Crystal  Space group  Method  R2SCAN gap without the coupling [eV]
Be1 Cu2 Sn1 Te4  I-4  r²SCAN  0.27